Simulation summary

HSE06 hybrid DFT run on Ga dangling bond back-bonded to three N atoms near the interface of Si3N4 on the polar faces of Al0.25Ga0.75N, in Al0.25Ga0.75N, 0.6 Å from the metal-polar Al0.25Ga0.75N(0001)/Si3N4 interface (no. 1) (remark: one site in one model; a metastable level; the defect moves or rebonds away from this site; this method failed its lab check on Si and SiC; includes rebonding) finished: position of the vertical 0 → -1 level above the top of the valence band of Al0.25Ga0.75N = 4.16 eV, mass-weighted displacement ΔQ between charge states 0 and -1 = 6.3 amu^½ Å
HSE06 hybrid DFT run on threefold-coordinated Ga atom with one dangling bond and three N neighbours, near the interface between Al2O3 and Al0.25Ga0.75N(0001), 0.8 Å into the Al0.25Ga0.75N from its (0001) gallium-face interface with Al2O3 (interface 1) (remark: one site in one model; this method failed its lab check on Si and SiC) finished: position of the vertical +1 → 0 level above the top of the valence band of Al0.25Ga0.75N = 4.11 eV, Franck-Condon relaxation energy in charge state 0 after the vertical transition from +1 = 1.11 eV, position of the vertical 0 → +1 level above the top of the valence band of Al0.25Ga0.75N = 1.71 eV, Franck-Condon relaxation energy in charge state +1 after the vertical transition from 0 = 1.29 eV, mass-weighted displacement ΔQ between charge states +1 and 0 = 4.1 amu^½ Å